DFT results

When a Ga atom (neighbours O at 1.84, 1.88 and 1.88 Å; H at 1.63 Å; nearest metal In at 3.01 Å; 1.62 Å from the defect) at an O vacancy holding two H (charge +2; as one H on metal and a hydroxyl; the missing O was bonded to 1 In, 1 Ga and 1 Zn; nearest metals Ga at 1.6 Å, Zn at 2.0 Å, Zn at 3.0 Å, In at 3.0 Å and In at 3.6 Å) in InGaZnO$_{4}$ in a low-density amorphous state at 5.24 g/cm³ is calculated with LAK on r2SCAN geometries (remark: such values missed their lab check; a learned potential made the glass), the ⁷¹Ga C_Q is 9.8 MHz and the EFG asymmetry parameter η is 0.78.
When a Ga atom (bonded to 4 O; to 5 O without the defect; 2.23 Å from the defect) at interstitial H (charge +1; as a hydroxyl; nearest metals Ga at 2.2 Å, Ga at 2.3 Å, Ga at 2.6 Å, Ga at 2.9 Å and Ga at 2.9 Å) in amorphous Ga2O3 is calculated with r2SCAN meta-GGA (remark: such values missed their lab check; a learned potential made the glass; includes a lasting rearrangement of the glass), the ⁷¹Ga C_Q is -20.0 MHz and the EFG asymmetry parameter η is 0.88.